Task: estimate the HSE result for the Zr5C2N3 (110) surface in I4/mmm (6.9 Å thick).
Answer: density of states within about 0.2 eV of the Fermi level 0.228 states/eV per atom

Q: What does r²SCAN give for GaAgLa6 in I4/mmm?
A: The density of states within about 0.2 eV of the Fermi level is 1.176 states/eV per atom.

Task: estimate the GGA-PBEsol result for SnRh8 in I4/mmm.
Answer: density of states within about 0.2 eV of the Fermi level 1.569 states/eV per atom, shear modulus (Hill average) 117.5 GPa, Young's modulus (Hill average) 306.7 GPa, elastic constant C11 438.2 GPa, elastic constant C12 150.8 GPa and elastic constant C13 197.6 GPa

Task: estimate the GGA-PBEsol result for Sc5GeS4 in I4/m.
Answer: density of states within about 0.2 eV of the Fermi level 0.421 states/eV per atom, shear modulus (Hill average) 62.19 GPa, Young's modulus (Hill average) 155.1 GPa, elastic constant C11 217.9 GPa, elastic constant C12 54.61 GPa and elastic constant C13 29.49 GPa